DFT results

With ωB97M-V//ωB97X-D3(BJ), we obtain for e + CFCl → F + CCl+ + 2e (dissociative ionization, gas phase) a thermochemical threshold E_th(0 K) of 13.81 eV.